First-principles data

NbMoSe3S in P3m1; PBE+D3(BJ); DOS at the Fermi level: 0.507 states/eV per atom
Mn6IrPt in #187, biaxially strained by +1.5% in the (0001) plane; LDA; DOS at the Fermi level: 0.747 states/eV per atom
VWO5 in #107; GGA-PBEsol; DOS at the Fermi level: 0.323 states/eV per atom; largest local spin magnetic moment μ_spin: 0.000 μ_B
Sn4CuAu3 in #164, under biaxial strain of +2% in the (0001) plane, other dimensions fixed; PBE+D3; DOS at the Fermi level: 0.361 states/eV per atom
GaAuSb in P4/nmm; LDA; DOS at the Fermi level: 0.514 states/eV per atom
PtAsCu6 in Fm-3m; r²SCAN; DOS at the Fermi level: 0.347 states/eV per atom; polycrystalline shear modulus in the Voigt-Reuss-Hill approximation: 47.57 GPa; VRH-averaged elastic modulus E: 130.0 GPa; C11: 201.7 GPa; C12: 142.3 GPa; C44: 65.23 GPa
Sr2ZrVO6 in #123; WC; DOS at the Fermi level: 0.258 states/eV per atom; spin polarization near EF: 99.98 %; largest local spin magnetic moment μ_spin: 0.921 μ_B
LiAg3 in #194, biaxially strained by +2% in the (0001) plane; GGA-PBE; DOS at the Fermi level: 0.300 states/eV per atom; E_strained − E_unstrained: 5.862 meV per atom; avg. in-plane stress (+ = tension): 2.323 GPa
PbSiGeC in #160; LAK; DOS at the Fermi level: 0.042 states/eV per atom
MoGeC2 in #186, at p = 6 GPa; GGA-PBE; DOS at the Fermi level: 0.216 states/eV per atom
TaWC2 in #166; GGA-PBEsol; DOS at the Fermi level: 0.368 states/eV per atom; mean Fermi velocity ⟨vF⟩: 7.833 10⁵ m/s
CaCdO2 in #123; GGA-PBEsol; DOS at the Fermi level: 0.102 states/eV per atom
Pt (platinum) in #225; PBE+SOC; DOS at the Fermi level: 1.599 states/eV per atom; mean Fermi velocity ⟨vF⟩: 3.926 10⁵ m/s
Fe3NiN in #221, at p = 6 GPa; GGA-PBEsol (remark: doubtful); DOS at the Fermi level: 1.317 states/eV per atom
SnWS2Se2 in P-6m2; rev-vdW-DF2; DOS at the Fermi level: 0.322 states/eV per atom
BaRbFe4As4 in #65, alternating spin-up and spin-down (001) planes; LDA; DOS at the Fermi level: 0.648 states/eV per atom; largest local spin magnetic moment μ_spin: 1.007 μ_B
Al4C2Ge in #160, at p = 6 GPa; r²SCAN (remark: doubtful: the k-mesh, or the interpolation on it, may be too coarse); DOS at the Fermi level: 0.268 states/eV per atom
ScNbC2 in R-3m, -0.5% biaxial strain in the (0001) plane; GGA-PBE; DOS at the Fermi level: 0.157 states/eV per atom; mean Fermi velocity ⟨vF⟩: 5.660 10⁵ m/s; E_strained − E_unstrained: 0.895 meV per atom; avg. in-plane stress (+ = tension): -2.493 GPa
SrZrSi2 in #38; GGA-PBE; DOS at the Fermi level: 0.514 states/eV per atom; mean Fermi velocity ⟨vF⟩: 3.985 10⁵ m/s
rutile vanadium(IV) oxide; r²SCAN; DOS at the Fermi level: 0.403 states/eV per atom; spin polarization near EF: 100 %; largest local spin magnetic moment μ_spin: 1.107 μ_B
MnCo in #123, biaxially strained by -2% in the (110) plane; GGA-PBE; DOS at the Fermi level: 1.024 states/eV per atom; mean Fermi velocity ⟨vF⟩: 3.858 10⁵ m/s; spin polarization near EF: 41.37 %; largest local spin magnetic moment μ_spin: 0.994 μ_B
AgAl in #59, biaxially strained by +1.2% in the (010) plane; GGA-PBE; DOS at the Fermi level: 0.243 states/eV per atom; E_strained − E_unstrained: 1.315 meV per atom; avg. in-plane stress (+ = tension): 0.963 GPa
CSi3 in P-4m2, +2.25% shear strain between [100] and [001]; GFN1-xTB (tight binding); DOS at the Fermi level: 0.095 states/eV per atom; E_strained − E_unstrained: 2.299 meV per atom; shear stress: 2.013 GPa
Sn (elemental tin) in #194; GGA-PBE; DOS at the Fermi level: 0.036 states/eV per atom